Computed values

According to HSE06 hybrid DFT, Zr_Ta in 2Ha-tantalum diselenide (sublattice concentration 1/8) has a N(E) within ~0.4 eV of E_F of 0.457 states/eV per atom.
At the r2SCAN+D3(BJ) level, Ce6Ge3Br4Cl2 (C2/m) shows a cell volume per atom of 30 Å³/atom.
According to r2SCAN meta-GGA, Cu_Al in FeSi-type PdAl (sublattice concentration 1/16) has an energy of substitution of 1.8 eV.
At the r2SCAN meta-GGA level, tetragonal BaMgAl3 (I-4m2, No. 119) shows an a-axis lattice constant of 4.621 Å and a lattice parameter c of 11.81 Å.
At the r2SCAN meta-GGA level, neutral B_i in triclinic Hf5Ta2C7 (P-1, No. 2) (supercell size: 28 atoms) shows a greatest distance moved by any host atom of 0.429 Å.
At the AM05 level, La_Hf (13-fold site) in tetragonal Hf5Te4 (I4/m, No. 87) (6.67% La doping) shows a N(E) within ~0.4 eV of E_F of 0.641 states/eV per atom.
At the HSE06 hybrid DFT level, a (001)-oriented surface of monoclinic lanthanum titanium trioxide (LaTiO3) (C2/m, No. 12) (5.8 Å thin film) shows an IP of 2.9 eV.
At the r2SCAN meta-GGA level, neutral V_Hf in cubic HfIr2Zn (Fm-3m, No. 225) (supercell size: 32 atoms) shows a mean outward NN displacement Δr around the defect of -0.069 Å and a greatest distance moved by any host atom of 0.069 Å.
At the r2SCAN meta-GGA level, the (110) cubic ScIrCoGa surface (F-43m, No. 216) (12.9 Å thin film) (remark: doubtful: the cells may be in different spin or electronic states, so their differences needn't come from the stated change) shows a surface energy per unit area of 1.9 J m⁻².
According to LDA+U, Li substituting for Ti in rutile TiO2 (P42/mnm) (1 in 16) (remark: doubtful: the moment doesn't fit the electron count, so bands are partly filled on this k-mesh) has a calculated max. energy gap near E_F of 1.968 eV and a calculated gap between the highest occupied and lowest unoccupied levels of 0.000 eV. In the lab, undoped TiO2 (rutile, P42/mnm) shows a band gap of 3.1 eV.
At the DFT (PBEsol) level, S_Cl in a sheet of TeAsCl (sublattice concentration 1/12) shows an a-axis lattice constant of 3.847 Å, a distance between the outermost atomic planes of 3.221 Å, an average distance from the impurity site to the 3 nearest atoms of 2.466 Å and a ΔA_atom/A_atom of -0.752 %.
According to DFT (PBEsol), orthorhombic ordered Cd0.5Zn0.5Se (Pmn2_1, No. 31) has an electron band mass of 0.07 m0.
According to DFT (PBEsol), trigonal RbGaSbH (P3m1, No. 156) has a harmonic mean of the directional hole effective masses of 0.105 m0, a shear modulus (VRH average) of 17.33 GPa, a polycrystalline Young's modulus (Hill) of 42.87 GPa, an elastic tensor component C11 of 72.09 GPa and an elastic tensor component C12 of 20.77 GPa.
At the HSE06 hybrid DFT level, the (010) monoclinic CsTlTeSe2 surface (C2/m, No. 12) (10.7 Å thin film) shows a calculated E_g (direct) of 1.606 eV.
According to rev-vdW-DF2, a (100) thin film of K2CaBr4 (with a thickness of about 12 Å, orientation given in the ordered crystal's own axes) has an IP of 6.3 eV.
According to HSEsol, the (110) tetragonal Ta3W2Ru surface (P4/mmm, No. 123) (9.0 Å thin film) has a vacuum work function of 4.8 eV.
At the HSE06 hybrid DFT level, orthorhombic Ag2ZnZrSe4 (Fmm2, No. 42) shows a calculated electronic band gap of 1.9 eV.
At the HSE06 hybrid DFT level, monoclinic Cd3Al2GaAs3Se3 (Cm, No. 8) shows a cell volume per atom of 26 Å³/atom.
At the DFT (PBEsol) level, tetragonal Cs2BaSrTe2F2 (P4mm, No. 99) shows a formation enthalpy of -2.1 eV/atom.
At the HISS level, Mg_Cr (4-fold site) in monoclinic Ca2Cr2O5 (Cm, No. 8) (sublattice concentration 1/8) (remark: not the ground state) shows a calculated max. energy gap near E_F of 3.302 eV, a calculated gap between the highest occupied and lowest unoccupied levels of 3.302 eV, a total magnetic moment per cell of 20 Bohr magnetons and a maximum local spin moment of 2.575 Bohr magnetons.
At the r2SCAN meta-GGA level, Hf2CoAl8 (P4/mmm) shows an a-axis lattice constant of 4.079 Å and a lattice parameter c of 10.66 Å.
At the PET-OMat-S (machine-learned potential) level, Ag substituting for Be in BeHgS2 (I-42d) (1 in 8) shows an energy of substitution of 2.6 eV.
At the r2SCAN+SOC level, neutral Zr_i in hexagonal Zr4GaGeC2 (P-6m2, No. 187) (supercell size: 32 atoms) shows a N(E) within ~0.4 eV of E_F of 0.376 states/eV per atom.
According to r2SCAN+D3(BJ), a neutral Hf vacancy (site 2 of 3) in Hf3S4Te2 (P3m1) (36-atom cell, from the pure elements) (remark: doubtful: the cell, or its vacuum, may be too small for this result) has an E_form of 8.0 eV.